DFT results

Crystal, Space group, System, Functional, Remark, E_surf [J m-2]
Ni2TiAl(3 3 1) slab, "Fm-3m, No. 225", nonmagnetic calculation, r²SCAN, -, 2.21
Fe2Be(1 0 1) slab, "I4/mcm, No. 140", -, r²SCAN, -, 2.56
quadruple perovskite CCTO(3 0 1) slab, -, -, r²SCAN, may be polar, 1.41
Co3SnB, Pm-3m, (310) surface, r²SCAN, -, 1.85